In the lab, SnPbO3 (phase not stated) shows a density of 8.1 g/cm³. At the r2SCAN level, SnPbO$_3$ (space group R$\bar{3}$, No. 148) (remark: doubtful) shows a crystal density of 7.228 g/cm³ and a cell length c of 20.05 Å.